First-principles data

Task: estimate the r²SCAN+rVV10 with PBEsol's Born charges and ε∞ result for Sr3Ti2O7:Ca (Ruddlesden-Popper structure, 1 Ca in place of Sr per 2 f.u.) (stress-free, space group P1, the ideal Ruddlesden-Popper cell's axes a ≤ b, single domain at 0 K and fixed strain) (remark: this method missed its lab check; the cell is polar, so this may be a frozen ferroelectric's response).
Answer: avg. static dielectric constant κ 88.3, static relative permittivity along the a axis 134, static κ along the b axis 100 and static permittivity parallel to the c axis 30.5

Task: estimate the PBEsol result for a superlattice of alternating rutile TiO2 and HfO2 layers in the (100) orientation (2 and 2 cation planes in turn, stress-free, space group Pc, the ideal rutile cell's axes, single domain at 0 K and fixed strain) (remark: the same calculation in r2SCAN+rVV10 missed its lab check; the cell is polar, so this may be a frozen ferroelectric's response; undoped rutile TiO2 comes out much too soft).
Answer: avg. static dielectric constant κ 37.9, out-of-plane static dielectric constant 37.9, static relative permittivity along the a axis 37.9, static κ along the b axis 42.3 and static permittivity parallel to the c axis 33.4

Q: What does r²SCAN give for the P21/c monoclinic phase of HfO2 with Sb dopants at 18.8% of cation sites and charge-neutralizing O vacancies at 4.69% of sites (stress-free, one quasi-random Hf26Sb6O61 cell)?
A: The tr(ε^S)/3 (static, relative) is 21.1, the smallest principal static relative permittivity, strain-clamped is 17.9, the intermediate principal value of the clamped static dielectric tensor is 21.1 and the maximum principal value of the clamped static dielectric tensor (constant strain) is 24.3.

Q: What does PBEsol give for rutile-structured TiO2 with Ga-for-Ti and Cl-for-O substitutions (1 and 1, respectively, per 8-f.u. supercell) (lowest arrangement found, stress-free, space group Cm, the ideal rutile cell's axes a ≤ b, single domain at 0 K and fixed strain) (remark: the same calculation in r2SCAN+rVV10 missed its lab check; the cell is polar, so this may be a frozen ferroelectric's response; undoped rutile TiO2 comes out much too soft)?
A: The avg. static dielectric constant κ is 85.5, the static relative permittivity along the a axis is 86.9, the static κ along the b axis is 86.9 and the static permittivity parallel to the c axis is 82.5.

Q: What does PBEsol give for the P21/c monoclinic phase of ZrO2 with C dopants occupying 3.12% of cation sites (stress-free, one quasi-random Zr31CO64 cell)?
A: The tr(ε^S)/3 (static, relative) is 19.8, the smallest principal static relative permittivity, strain-clamped is 16.9, the intermediate principal value of the clamped static dielectric tensor is 20.7 and the maximum principal value of the clamped static dielectric tensor (constant strain) is 21.8.

Task: estimate the LDA result for the tetragonal polymorph of ZrO2 (P42/nmc) with silicon replacing 6.25% of the host cations (stress-free, one quasi-random Zr30Si2O64 cell) (remark: the same calculation in r2SCAN+rVV10 missed its lab check).
Answer: tr(ε^S)/3 (static, relative) 34.1, smallest principal static relative permittivity, strain-clamped 25.8, intermediate principal value of the clamped static dielectric tensor 36.0 and maximum principal value of the clamped static dielectric tensor (constant strain) 40.6

Task: estimate the r²SCAN result for Pca2₁ Hf0.5Zr0.5O2 with Lu on 3.12% and Ta on 3.12% of the cation sites (stress-free, one quasi-random Hf15Zr15LuTaO64 cell).
Answer: tr(ε^S)/3 (static, relative) 23.8, static k value along the long a-axis at fixed strain 20.7, clamped static relative permittivity along b 26.0 and low-frequency dielectric constant along [001], the polar axis, at constant strain 24.7

Q: What does r²SCAN+rVV10 give for the tetragonal polymorph of HfO2 (P42/nmc) with silicon replacing 6.25% of the host cations (clamped to the polar phase's (001) plane at +2% biaxial strain, in its own lowest orientation, one quasi-random Hf30Si2O64 cell) (remark: this method missed its lab check; the tetragonal cell is distorted, and is tetragonal only on average)?
A: The tr(ε^S)/3 (static, relative) is 21.9, the zero-frequency out-of-plane permittivity, strain-clamped, with in-plane fourfold axis is 24.3, the smallest principal static relative permittivity, strain-clamped is 17.3, the intermediate principal value of the clamped static dielectric tensor is 22.0 and the maximum principal value of the clamped static dielectric tensor (constant strain) is 26.3.

Q: What does PBEsol give for a rutile TiO2 supercell (8 formula units) with 1 Ga and 1 Ta substituting for Ti atoms (lowest arrangement found, stress-free, space group Cm, the ideal rutile cell's axes a ≤ b, single domain at 0 K and fixed strain) (remark: the same calculation in r2SCAN+rVV10 missed its lab check; the cell is polar, so this may be a frozen ferroelectric's response; undoped rutile TiO2 comes out much too soft)?
A: The avg. static dielectric constant κ is 155, the static relative permittivity along the a axis is 171, the static κ along the b axis is 171 and the static permittivity parallel to the c axis is 122.

Q: What does HSE06 give for orthorhombic Pca2_1 HfO2 with La and Gd on 3.12% and 3.12% of the cation sites and compensating V_O on 1.56% of the O sites (stress-free, one quasi-random Hf30LaGdO63 cell)?
A: The tr(ε^S)/3 (static, relative) is 21.5, the static k value along the long a-axis at fixed strain is 19.2, the clamped static relative permittivity along b is 22.5 and the low-frequency dielectric constant along [001], the polar axis, at constant strain is 22.7.

Q: What does r²SCAN give for oxygen-deficient ferroelectric o-phase Hf0.75Zr0.25O2 (Pca2_1), uncompensated, O-site vacancy fraction 1.56% (stress-free, one quasi-random Hf24Zr8O63 cell) (remark: not checked against measurements)?
A: The tr(ε^S)/3 (static, relative) is 22.6, the average ion-clamped dielectric constant ε∞ is 4.97, the static k value along the long a-axis at fixed strain is 19.9, the clamped static relative permittivity along b is 24.6 and the low-frequency dielectric constant along [001], the polar axis, at constant strain is 23.4.

Task: estimate the r²SCAN+rVV10 result for Nb,N-codoped t-HfO2 (P42/nmc) with 12.5% Nb on the cation sublattice and 6.25% N on the anion sublattice (stress-free, one quasi-random Hf28Nb4O60N4 cell) (remark: this method missed its lab check; the tetragonal cell is distorted, and is tetragonal only on average).
Answer: tr(ε^S)/3 (static, relative) 48.5, smallest principal static relative permittivity, strain-clamped 18.3, intermediate principal value of the clamped static dielectric tensor 61.9 and maximum principal value of the clamped static dielectric tensor (constant strain) 65.3

Task: estimate the PBEsol result for HfO2:(Al,F) in the polar Pca2₁ phase, 12.5% cation-site Al and 6.25% anion-site F (stress-free, one quasi-random Hf28Al4O60F4 cell) (remark: a more distorted form of the stress-free polar phase is lower).
Answer: tr(ε^S)/3 (static, relative) 22.5, static k value along the long a-axis at fixed strain 19.0, clamped static relative permittivity along b 22.6 and low-frequency dielectric constant along [001], the polar axis, at constant strain 26.0

Task: estimate the LDA result for neodymium- and tantalum-doped TiO2 anatase (1 Nd and 1 Ta in place of titanium in 8 formula units) (lowest arrangement found, stress-free, space group P1, the ideal anatase cell's axes a ≤ b, single domain at 0 K and fixed strain) (remark: the same calculation in r2SCAN+rVV10 missed its lab check; the cell is polar, so this may be a frozen ferroelectric's response).
Answer: avg. static dielectric constant κ 45.3, static relative permittivity along the a axis 41.2, static κ along the b axis 71.4 and static permittivity parallel to the c axis 23.2

Task: estimate the LDA result for P42/nmc tetragonal Hf0.5Zr0.5O2, Ca on 6.25% of cation sites, compensating O vacancies on 3.12% of O sites (clamped to the polar phase's (111) plane at +2% biaxial strain, in its own lowest orientation, one quasi-random Hf15Zr15Ca2O62 cell) (remark: the same calculation in r2SCAN+rVV10 missed its lab check; the tetragonal cell is distorted, and is tetragonal only on average).
Answer: tr(ε^S)/3 (static, relative) 30.0, static permittivity normal to the film at fixed strain, with its fourfold axis at about 55° to the film's normal 23.9, smallest principal static relative permittivity, strain-clamped 23.3, intermediate principal value of the clamped static dielectric tensor 29.4 and maximum principal value of the clamped static dielectric tensor (constant strain) 37.2

Q: What does r²SCAN give for the P21/c monoclinic phase of ZrO2 with Ga dopants at 6.25% of cation sites and charge-neutralizing O vacancies at 1.56% of sites (clamped to the polar phase's (001) plane at +1% biaxial strain, in its own lowest orientation, one quasi-random Zr30Ga2O63 cell) (remark: not checked against measurements)?
A: The tr(ε^S)/3 (static, relative) is 19.5, the static out-of-plane κ at fixed strain, long and twofold axes in the film plane is 22.3, the average ion-clamped dielectric constant ε∞ is 4.77, the smallest principal static relative permittivity, strain-clamped is 16.4, the intermediate principal value of the clamped static dielectric tensor is 19.6 and the maximum principal value of the clamped static dielectric tensor (constant strain) is 22.5.